Compound, System, Functional, Remark, Segregation energy from a substitutional site in bulk Cu (negative if bound) [eV]
Nb impurity at the Sigma 11 (113) symmetric tilt boundary about [1-10] in fcc Cu, "Cu substitutional site, 1.2 Å off the boundary plane, 1 solute/0.85 nm²", r2SCAN meta-GGA, this method missed its lab check, -0.16